DFT results

fluorinated α-Al2O3(0001), with 10.2 F per nm², reaction AlBr* + 2 F* → Al vacancy + AlF2Br(g) at a top Al atom (originally bonded to 3 F and 3 O), in a rebuilt form of the surface, 1.37 nm² cell
functional: RPBE//r2SCAN+rVV10
remark: not checked against measurements; the starting site has a lower form; the surface has many rebuilt forms, and lower ones may exist
energy to desorb the etch product: 2.70 eV

a-HfO<sub>2</sub> with 6.7 F/nm², reaction Hf(HCOO)4* → Hf vacancy + Hf(HCOO)4(g) at a top Hf atom (originally bonded to 5 F and 1 O), simulation cell with a 1.19 nm² cross-section parallel to the surface
functional: RPBE//r2SCAN+rVV10
remark: not checked against measurements; a state may be metastable; one patch of a glass that a learned potential made; the surface is metastable, as it has a lower form
energy to desorb the etch product: 1.66 eV

fluorinated β-Ga<sub>2</sub>O<sub>3</sub>(010) with 11.6×10¹⁴ F/cm², reaction Ga(py)2* + 3 F* → Ga vacancy + GaF3(py)2(g) (py = pyridine) at a top Ga atom (originally bonded to 3 F and 2 O), simulation cell with a 1.37 nm² cross-section parallel to the surface
functional: RPBE//r2SCAN+rVV10
remark: not checked against measurements; a state may be metastable; crowded by its periodic images; the surface is metastable, as it has a lower form
energy to desorb the etch product: 1.06 eV

α-AlF<sub>3</sub>(01-12) (CN = 5 site), reaction AlCl* + 2 F* → Al vacancy + AlF2Cl(g) at a top Al atom (originally bonded to 5 F), simulation cell with a 1.92 nm² cross-section parallel to the surface
functional: ωB97M-V//r2SCAN+rVV10
remark: not checked against measurements; a state may be metastable
energy to desorb the etch product: 4.71 eV

clean wurtzite ZnO(10-10) surface, reaction ZnCl2(DME)* + 2 H* (on O) → Zn vacancy holding 2 H + ZnCl2(DME)(g) (DME = 1,2-dimethoxyethane) at a top Zn atom (originally bonded to 3 O), simulation cell with a 1.34 nm² cross-section parallel to the surface
functional: RPBE//r2SCAN+rVV10
remark: not checked against measurements; a state may be metastable
energy to desorb the etch product: 1.17 eV

HfF4(100), reaction Hf(HCOO)3* + F* → Hf vacancy + HfF(HCOO)3(g) at a top Hf atom (originally bonded to 6 F), 1.52 nm² cell
functional: ωB97M-V//r2SCAN+rVV10
remark: not checked against measurements
energy to desorb the etch product: 5.45 eV